[optB86b-vdW] Cu2MgSe2 [R-3m, #166], (11-20) slab, t_film = 11.7 Å: ionisation energy = 5.04 eV